Computed values

MnMoO4 in P4/nbm (on the lattice of CaMoO4) was studied in DFT-r2SCAN, where its largest spin moment on one atom equals 4.613 μB and its median energy of the optical transitions equals 6.501 eV.

Within DFT-PBEsol, Al7P6Sb in Cm is found to have a volume of 21.5 Å³/atom.

Fe5Pt2PdNi2 in P4/mmm was studied in MACE-MPA-0 (machine-learned potential), where its volume equals 13.1 Å³/atom.

Within rVV10, C9H6AuClN3PS3 in P-1 (remark: doubtful) is found to have an electron effective mass of 4.63 m_e.

Within DFT-HSE06, Ni3Au2Ga2 in C2/m (on the lattice of Pd3Au2Ga2) is found to have a density of states within about 0.2 eV of the Fermi level of 0.446 states/eV per atom.

Within SCAN+rVV10, CsCl-type LaSb in Pm-3m is found to have a density of states within about 0.2 eV of the Fermi level of 0.617 states/eV per atom and a mean Fermi velocity of 3.617 10⁵ m/s.

LiSeAsS in Cm was studied in SCAN, where its formation energy equals -0.70 eV/atom.

Within DFT-PBEsol, Al5P2AsSb2 in Cc (remark: doubtful: it relaxed to a cell whose proportions differ from the given one's by over 8%) is found to have a volume of 24.1 Å³/atom.

Within WC, HfTa3C4 in C2/m (remark: doubtful: it includes the strain energy of another functional's geometry) is found to have a formation energy of -0.79 eV/atom.

YRu2AsP in I4mm was studied in PBEsol+DMFT, where its largest lasting moment of a d shell in the paramagnet equals 0.048 μB, its largest instantaneous moment of a d shell equals 1.440 μB and its mass enhancement of the quasiparticles equals 1.077.

Within MACE-MPA-0 (machine-learned potential), YIrGe2 in Cmcm is found to have a formation energy of -0.73 eV/atom.

Ti4Se3S in C2 was studied in DFT-r2SCAN, where its formation energy equals -1.36 eV/atom.